[GGA-PBEsol] Ba2TiSnO6 in Pmm2, +1.6% uniaxial strain along [001], other dimensions held (remark: doubtful): hole conductivity effective mass (directional harmonic mean) = 1.136 m_e